Computed values

crystal & space group & case & functional & remark & enthalpy difference with respect to the P6222 structure [meV/atom] \\
\hline
SiO2 & P3121 & at 5 GPa & rev-vdW-DF2 & doubtful: it includes the strain energy of another functional's geometry & -72.38 \\